Calculated properties

bixbyite indium oxide, complex formed by a molybdenum atom occupying an indium lattice site and a fluorine interstitial, charge 0, spin 1, on the In site with 6 O at a mean 2.19 Å, about C1 symmetry, nucleus: In with 6 O at 2.13 to 2.22 Å, 3.35 Å from the atom with the most spin by r²SCAN on HSE06 geometries (remark: the sign means little, as η is near 1) -> e²Qq/h of ¹¹⁵In 121 MHz
one O atom on free-standing graphene with a trivacancy, where it lands by HSE06-D3(BJ) on r²SCAN+rVV10 geometries (remark: bonds of the sheet break open; an electronic state is unsure; the spin state depends on the k-mesh) -> net spin moment 0.00 μB, largest absolute site moment pointing against the main moment, in its PAW sphere 0.14 μB, m_max in the PAW sphere 0.58 μB
rutile SnO2 in P42/mnm, Fe on Sn's site, net spin 3 μB at charge +1 and 4 μB at charge 0 by r²SCAN + one-dimensional multiphonon theory with HSE06 coupling (remark: a lower electronic state was found; from an extrapolated curve; other routes probably dominate; such values missed their lab check badly, and real capture can be far faster) -> σn (direct multiphonon, 300 K, q = +1) 8.3e-16 cm²
loss of one O atom from adsorbed CHCHCCHCO to the Ir(100) surface, leaving CHCHCCHC* and O* by rev-vdW-DF2 (remark: this method missed its lab check) -> activation energy from the adsorbed reactant 1.09 eV
two-dimensional WS₂ monolayer, one impact of a neutral 35 eV Ar atom, θ = 0°, impact point 0.1 Å from the topmost atom, S, trajectory 0.10 Å from top-level S and 1.73 Å from W lying 1.6 Å beneath the top, T = 0 K by PBEsol on r²SCAN geometries (remark: not checked against measurements; one trajectory, not a mean) -> permanent energy change of the relaxed substrate and any sputtered or scattered species at rest, referenced to the unbombarded substrate and free projectile 12.84 eV
[Pb(CH₂N₅)₂(H₂O)₃] species in an aqueous medium, roughly square pyramidal, singlet, ligand bound by 2 ring N; ligand, in any protonation state: 5-aminotetrazolate by ωB97M-V/SMD//B3LYP-D4 with no outer waters -> intrinsic atomic orbital partial charge on lead 1.23 e, mean intrinsic atomic orbital charge per 5-aminotetrazolate ligand -0.65 e, mean q_IAO per H₂O ligand 0.03 e, IAO charge on the most positive H 0.418 e
amorphous InZnO_x (In/Zn = 2/1), In atom (bonded to 5 O; 3.56 Å from the defect) at an O vacancy holding one H (charge -1; as H on metal; the missing O was bonded to 2 In and 2 Zn; nearest metals Zn at 1.8 Å, In at 1.8 Å, Zn at 2.3 Å, In at 2.3 Å and Zn at 3.3 Å) by r2SCAN meta-GGA (remark: not checked against measurements; a learned potential made the glass; the structure isn't a minimum in HSE06; it may ionize in a larger cell; metals trap two of the electrons, and in HSE06 such forms are almost never as stable as charge +1; without the cell's charged background, about 0.2 eV higher per unit of positive charge; with the core hole its sign may differ) -> initial-state ΔBE(In 1s) vs. the In mean in the defect-free film -0.48 eV, initial-state chemical shift of the In 1s XPS binding energy from the same atom's defect-free value 0.03 eV
zincblende zinc sulfide in F-43m, No. 216, silicon hopping between interstitial positions, path: the lowest for long-range travel, charge 0 by DFT (PBEsol) (remark: a rival form or path lies close; a doubtful electronic state; not checked against measurements) -> lowest eigenvalue of the saddle-point elastic dipole tensor relative to the orientation-averaged ground state (positive for lattice expansion) -6.0 eV, intermediate principal component of the activation elastic dipole, saddle point minus orientation-averaged ground state (positive if it expands the crystal) 0.1 eV, highest principal value of the activation elastic dipole tensor (saddle point minus orientation-averaged ground state, positive for expansion) 3.4 eV
WC-prototype TaN as a perfect lattice, normal tension on (0001) at 0 K, lateral lattice clamped, no shear, smallest repeating cell (slip-free) by r2SCAN meta-GGA (remark: not checked against measurements) -> ideal strength in tension, taken as the highest normal stress 115.2 GPa
hexagonal boron nitride, complex formed by a magnesium atom occupying a boron lattice site and a nitrogen-on-boron antisite defect, at the measured lattice, charge -1, atom: Mg with 4 N at 1.89 to 2.24 Å, part of the defect by HSE06 ΔSCF on r²SCAN geometries (remark: such values missed their lab check, which had only other elements; the frozen core may make Mg's shifts 10 to 20% too large) -> Mg 2p binding energy minus that of magnesium substituting for boron in charge state -1 0.28 eV
unsupported 6-cation-layer (001) slab cleaved from ferroelectric o-ZrO₂ (Pca21), polar axis along c, 1×2 supercell (53 Å²) with 2 OH⁻ adsorbed on the positive surface and 2 H⁺ on the negative surface, 1 Be substituting for Zr and 1 oxygen vacancy, dopants in the outermost cation layer of the negative polar surface by LDA on r²SCAN+rVV10 geometries (remark: not checked against measurements; sensitive to the arrangement of H) -> change in vacuum-level offset upon doping (positive-polarization face minus negative-polarization face) -0.30 eV
HfO2/SiO2 on Si0.5Ge0.5(001) strained to Si, O atom (bonded to 2 Si at 1.61 to 1.63 Å with an angle of 147°; 2.6 Å into the amorphous SiO2 from the Si0.5Ge0.5/SiO2 interface at the channel's lower face) in a stack by HSE06 ΔSCF (remark: atoms' shifts narrowly missed their lab check; one small model of the interface; the alloy is an ordered stand-in) -> shift in oxygen 1s binding energy from the average for atoms inside the amorphous SiO₂ layer atop the channel -0.06 eV
interstitial oxygen near the interface between amorphous ZrO₂ and the underlying amorphous Al₂O₃, 4.3 Å into the amorphous ZrO2 from interface 1, bonded to 1 O + 2 Zr at charge +2, bonded to 3 Zr at charge -2, Fermi level at the VBM of amorphous ZrO2, against O2 molecules by HSE06 hybrid DFT (remark: one site in one model; not checked against measurements) -> formation energy of the defect with charge q = 0 0.53 eV, formation energy of the defect with charge q = -1 3.15 eV
polar orthorhombic (Pca21) HfO2 with In on 6.25% of the cation sites and compensating vacancies on 1.56% of the O sites, clamped to the polar phase's (111) plane at 0% biaxial strain, in its own lowest orientation, one quasi-random Hf30In2O63 cell by r²SCAN+rVV10 (remark: not checked against measurements) -> energy relative to the polar orthorhombic Pca2_1 film 0.0 meV per formula unit
anatase (titanium dioxide), complex formed by an aluminum atom occupying a titanium lattice site and an yttrium atom occupying a titanium lattice site, charge 0, atom: Y with 6 O at 2.11 to 2.28 Å, part of the defect by PBEsol ΔSCF on r²SCAN geometries (remark: such values missed their lab check, which had only other elements) -> Y 3d binding energy minus that of yttrium substituting for titanium in charge state -1 0.72 eV
amorphous In-Ga oxide (In:Ga = 1:1), O atom (bonded to 2 In and 1 Ga; 3.46 Å from the defect) at an O vacancy with one H 3.2 Å away (charge -1; as H on metal; the missing O was bonded to 3 In and 1 Ga; the metals nearest to the vacant site are Ga at 1.7 Å, In at 1.8 Å, In at 2.5 Å, Ga at 3.6 Å and Ga at 3.7 Å) by r2SCAN meta-GGA (remark: such values missed their lab check; a learned potential made the glass; metals trap two of the electrons, and in HSE06 such forms are almost never as stable as charge +1) -> ¹⁷O NMR quadrupolar coupling parameter C_Q 5.35 MHz, electric field gradient asymmetry parameter 0.43
N_O-H complex near the a-HfO₂/a-InGaZn₄O₇ interface, 0.5 Å into the a-InGaZn₄O₇ from interface 1 by TASK (remark: one site in one model; the glass itself may hold the carrier; the passivant doesn't stay bonded at the defect; a nearby site is lower; a lower state of another sort isn't counted; includes a wider rearrangement of the stack; its depth differs with its charge; the same calculation in HSE06 missed its lab check) -> +6/+4 CTL referenced to the VBM of amorphous InGaZn₄O₇ 0.24 eV
am-SiO₂ with a surface OH concentration of 4.1 per nm², O atom (bonded to C and Hf; accepting an H bond from O; one of 4 alike) of intact adsorbed Hf(OiPr)4, adsorbed at a surface density of 0.34 × 10¹⁴ per cm² by r²SCAN on r²SCAN+rVV10 geometries (remark: one small patch, and a learned potential made the glass; the surface is metastable, as it has a lower form; at best metastable, as a reacted form is lower) -> ground-state Bader charge of O -1.24 e, Bader charge on O in the core-hole state, including the charge of the hole -0.72 e, number of electrons gained by the adsorbate on core-hole formation from Bader analysis, which overestimates the charge transfer 0.09, initial-state ΔBE(O 1s) range across like atoms (max − min) 0.24 eV
gaseous Ho(O2CtBu)3 in the saturated vapor over solid Ho(O2CtBu)3, chain structure, space group P63/m, an ordered model of a disordered crystal by r²SCAN+rVV10//rev-vdW-DF2 (remark: the same calculation in rev-vdW-DF2 missed its lab check on differences between like compounds; melting and decomposition are ignored; the volume may be wrong, to judge by measurements; a very soft mode may overstate the entropy and pressure) -> equilibrium mole fraction at the temperature corresponding to a vapor pressure of 1 mmHg 0.94
the aqueous equilibrium [Pd(C2H4NO2)(H2O)2]⁺ + C2H4NO2⁻ ⇌ [Pd(C2H4NO2)2] + 2 H2O, ligand, in any protonation state: glycinate by r²SCAN-D4/SMD//B3LYP-D4 with 12 explicit outer waters (remark: the same calculation in ωB97M-V/SMD missed its lab check; the method's mean absolute error on like measurements is 2.9 log units) -> log₁₀ K_bind (25 °C) 11.7
bare GeO₂(110) in the rutile structure, ordered monolayer of the amine C8H19N (R-NH2 → RNH2*, R = octyl) by optB88-vdW on rev-vdW-DF2 geometries (remark: not checked against measurements; sensitive to the slab's thickness; a small difference, which magnifies errors; at one density or more, not every molecule is bonded to the surface) -> grafting energy per additional molecule between grafting densities of 3.74 and 4.20 nm⁻² (negative = favourable) -0.8 eV
Si(110), with one H on each top Si atom, etch step (*Si)(*SiH)2Si• + PF5(g) → (*Si)(*SiH)2SiF + PF4(g) (the dangling bond taking F from PF5), 1.25 nm² cell by HSE06-D3(BJ)//r²SCAN+rVV10 with a ωB97M-V cluster correction (remark: not checked against measurements) -> E_ads of the reactant (negative if bound) -0.08 eV, reaction energy from separated reactants to separated products -0.21 eV, final-state energy relative to the separated reactants (products still adsorbed) -0.48 eV, desorption energy of the gas-phase product 0.28 eV
MgZn7Se8 in F-43m, Sc on Zn's site, an ordered alloy, on the 4b site with 4 Se neighbours at a mean 2.47 Å by HSE06 + a hydrogenic model with r²SCAN's band mass (remark: less sure for a partly filled d or f shell; the host's gap may be too narrow; this method missed its lab check) -> E(+/0) - E_VBM 2.47 eV, E_CBM - E(+/0) 0.02 eV
amorphous InZnO_x (In/Zn = 1/5), O atom (of a hydroxyl; neighbours Zn at 2.03 Å (which has 4 O), Zn at 2.04 Å (4 O), In at 2.42 Å (6 O); H at 1.001 Å; 1.0 Å from the defect) at interstitial H (charge -1; as a hydroxyl; nearest metals Zn at 2.4 Å, Zn at 2.4 Å, In at 2.6 Å, Zn at 2.7 Å and In at 2.9 Å) by r2SCAN meta-GGA (remark: such values missed their lab check; a learned potential made the glass; it may ionize in a larger cell; metals trap two of the electrons, and in HSE06 such forms are almost never as stable as charge +1) -> ¹⁷O NMR quadrupolar coupling parameter C_Q -3.54 MHz, electric field gradient asymmetry parameter 0.42
wurtzite GaN in P63mc, In on Ga's site next to interstitial Be, charge +2, Cs symmetry by HSE06 at r²SCAN's lattice -> ⟨d(Be–N)⟩ over 3 N neighbors of the defect Be 1.660 Å
gas-phase dissociative ionization e⁻ + MnCp(CO)2(CNMe) → MnCp(CO)2⁺ + CNMe + 2 e⁻, CNMe: methyl isocyanide by r²SCAN-D4//ωB97X-D3(BJ) (remark: the double hybrid and the other functionals disagree; a ground state's spin is unsure) -> thermodynamic threshold (T = 0 K) 9.47 eV
zincblende cadmium sulfide, platinum atom occupying a cadmium lattice site, chemical potentials referenced to the elemental phases by rev-vdW-DF2 with HSE06 band edges (remark: not checked against measurements) -> formation energy for EF in the middle of the band gap 2.85 eV, thermodynamically stable charge state at EF = E_VBM + Eg/2 0.00 e
reaction AlCl3* → AlCl2* + Cl* on Al-terminated θ-CuAl2(001) precovered with 3.8 (Cp) per nm², A = 1.83 nm² by harmonic transition-state theory on rev-vdW-DF2 (remark: this method missed its lab check on clean surfaces' barriers; the surface itself rearranges; the layer rearranges into a higher form than its reference, and a lower one may exist; the search may have missed a lower arrangement of the layer; any barrier to entering the layer is left out; only an estimate, as no saddle converged; may be too fast, as any rise to the separated fragments isn't counted) -> log10 of the unblocked reaction probability per gas-surface encounter at 300 °C (no blocking by the layer) -6.5
4H-silicon carbide, complex formed by a chlorine atom occupying a carbon lattice site and a hydrogen interstitial, h configuration on the C sublattice, M(q = 0) = 0 μ_B, M(q = -1) = 1 μ_B by DD-r²SCAN (remark: a lower electronic state was found; depends on the cell's size; such values missed their lab check) -> vertical optical transition energy for electron ionization at q = -1 1.11 eV, vertical emission energy for radiative hole capture at charge state -1 2.40 eV
the reaction Co(CO)3(NO)* → Co(CO)3* + NO* on Si-terminated CoSi2(111) precovered with 8.1 Cl per nm², 1.12 nm² cell by harmonic transition-state theory on optB88-vdW//rev-vdW-DF2 (remark: the same calculation in rev-vdW-DF2 missed its lab check on clean surfaces' barriers; the surface itself rearranges; only an estimate, as no saddle converged; may be too fast, as any rise to the separated fragments isn't counted) -> log10 of the forward rate coefficient in s⁻¹ at 200 °C -11.8, log10 of the forward rate coefficient in s⁻¹ at 300 °C -7.4, log10 of the forward rate coefficient in s⁻¹ at 400 °C -4.3, log10 of the unblocked reaction probability per gas-surface encounter at 300 °C (no blocking by the layer) -20.7
amorphous InGaZnO4 with 6.9 OH per nm², band of the Ga-O stretch of O bonded to Ga and Hf (mixed with the Hf-O stretch of O bonded to Ga and Hf; one mode per cell) at the reacting site after the step O-H* + HfCl4 → O-HfCl3* + HCl, 1.2 nm² cell by r²SCAN+rVV10 (remark: such values missed their lab check in r2SCAN+rVV10; one small patch, and a learned potential made the glass; the product may have lower forms) -> harmonic frequency 479 cm^-1, vibrational wavenumber in the harmonic approximation with hydrogen exchanged for deuterium 481 cm^-1
gas-phase abstraction W((CH3)3CN)2(N(CH3)2)2 + OH → W(CH3C(CH2)(CH3)N)((CH3)3CN)(N(CH3)2)2 + H2O by ωB97M-V//ωB97X-D3(BJ) (remark: this method missed its lab check on activation energies) -> enthalpy of the doublet transition state relative to the separated reactants at 298 K -14.6 kJ mol⁻¹